Calculated properties

When Pt_ad on free-standing ML h-BN is calculated with r2SCAN+rVV10 (remark: not checked against measurements), the formation energy when neutral (from fcc Pt) is 4.40 eV.
We ran rev-vdW-DF2 on P replacing one Se atom in isolated 1L puckered SnSe (remark: depends on the cell's size; not checked against measurements) and found that its formation energy when neutral (from black P and solid Se) is 1.49 eV.
When Bi on Se's site in free-standing monolayer InSe is calculated with r2SCAN+rVV10 (remark: not checked against measurements), the formation energy when neutral (from solid Bi and solid Se) is 2.48 eV.
When a vacancy of W in free-standing monolayer 2H-WSe2 is calculated with rev-vdW-DF2 (remark: not checked against measurements), the formation energy when neutral (from bcc W) is 5.16 eV, the formation energy when neutral (W-rich) is 5.16 eV and the formation energy when neutral (Se-rich) is 3.68 eV.
We ran HSE06 hybrid DFT on the Zr_Cl substitutional defect in freestanding single-layer β-ZrNCl (remark: depends on the cell's size; not checked against measurements) and found that its formation energy when neutral (from hcp Zr and Cl2 gas) is 6.31 eV.
We ran r2SCAN+rVV10 on an adatom of Se on free-standing monolayer 2H-WS2 (remark: not checked against measurements) and found that its formation energy when neutral (from solid Se) is 1.34 eV.
When W on Zr's site in free-standing monolayer 1T-ZrS2 is calculated with HSE06 hybrid DFT (remark: a lower bound, as the guest's own compounds aren't counted; not checked against measurements), the formation energy when neutral (Zr-rich, with W from bcc W) is 4.50 eV and the formation energy when neutral (S-rich, with W from bcc W) is -0.79 eV.
When an in-plane S divacancy in free-standing monolayer GaS is calculated with HSE06 hybrid DFT (remark: not checked against measurements), the formation energy when neutral (from α-S) is 5.96 eV, the formation energy when neutral (Ga-rich) is 2.86 eV and the formation energy when neutral (S-rich) is 5.96 eV.
When Al adsorbed on free-standing monolayer 1T-SnSe2 is calculated with HSE06 hybrid DFT (remark: depends on the cell's size; not checked against measurements), the formation energy when neutral (from fcc Al) is -0.51 eV.
When Mo-substitutional Mn in freestanding ML 2H-MoTe2 is calculated with r2SCAN+rVV10 (remark: not checked against measurements), the formation energy when neutral (from α-Mn and bcc Mo) is 0.88 eV.
When Se-site NH substitutional in a freestanding trigonal-prismatic (2H) MoSe2 monolayer is calculated with r2SCAN+rVV10 (remark: not checked against measurements), the formation energy when neutral (from N2 gas, H2 gas and solid Se) is -0.08 eV.
We ran HSE06 hybrid DFT on Fe on Mo's site in free-standing monolayer 2H-MoS2 (remark: a hybrid suits the metal reservoir poorly; not checked against measurements) and found that its formation energy when neutral (from bcc Fe and bcc Mo) is 4.01 eV.
When Ni adsorbed on free-standing monolayer 1T-SnS2 is calculated with rev-vdW-DF2 (remark: not checked against measurements), the formation energy when neutral (from fcc Ni) is 0.21 eV.
When N on an inner site of S in free-standing monolayer TiS3 is calculated with rev-vdW-DF2 (remark: a lower bound, as the guest's own compounds aren't counted; not checked against measurements), the formation energy when neutral (Ti-rich, with N from N2 gas) is 0.92 eV and the formation energy when neutral (S-rich, with N from N2 gas) is 2.31 eV.
When OH on P's site in free-standing monolayer phosphorene is calculated with rev-vdW-DF2 (remark: not checked against measurements), the formation energy when neutral (from O2 gas, H2 gas and black P) is -1.60 eV and the formation energy when neutral (with P from the monolayer itself and the rest from the elements) is -1.50 eV.
When H on S's site in free-standing monolayer 1T-HfS2 is calculated with rev-vdW-DF2 (remark: depends on the cell's size; a lower bound, as the guest's own compounds aren't counted; not checked against measurements), the formation energy when neutral (Hf-rich, with H from H2 gas) is 0.06 eV and the formation energy when neutral (S-rich, with H from H2 gas) is 2.42 eV.
When Co_Pt in free-standing monolayer 1T-PtSe2 is calculated with r2SCAN+rVV10 (remark: a lower bound, as the guest's own compounds aren't counted; not checked against measurements), the formation energy when neutral (Pt-rich, with Co from hcp Co) is 0.94 eV and the formation energy when neutral (Se-rich, with Co from hcp Co) is -0.12 eV.
When S_W in free-standing monolayer Janus 2H-WSSe is calculated with r2SCAN+rVV10 (remark: not checked against measurements), the formation energy when neutral (from α-S and bcc W) is 5.56 eV.
When C on Se's site in free-standing monolayer 1T-ZrSe2 is calculated with HSE06 hybrid DFT (remark: depends on the cell's size; not checked against measurements), the formation energy when neutral (from graphite and solid Se) is 4.58 eV.
When Cl_S in free-standing monolayer 1T-PtS2 is calculated with rev-vdW-DF2 (remark: not checked against measurements), the formation energy when neutral (from Cl2 gas and α-S) is 0.51 eV.
We ran r2SCAN+rVV10 on OH on Se's site in free-standing monolayer PdSe2 (pentagonal) (remark: not checked against measurements) and found that its formation energy when neutral (from O2 gas, H2 gas and solid Se) is -0.48 eV.